DFT results

HISS gives an O vacancy next to 2 substitutional Y on 2 Hf sites near the amorphous SiO2/monoclinic HfO2(001) interface (within monoclinic HfO2, 0.7 Å away from interface no. 1) (remark: one site in one model; shallow levels aren't counted) a stable charge state with the Fermi level at the VBM of monoclinic HfO2 of 0.00 e and a q_stable (E_F at CBM of m-HfO2) of -1 e.